{"compound": "hcp Ni", "system": "(0001) surface plane, 16.1 Å film", "method": "r2SCAN", "remark": "doubtful: it includes the strain energy of another functional's geometry", "surface formation energy [J/m2]": 2.01, "experimental value": "Ni (Fm-3m): mean surface energy = 2.28 J/m²"}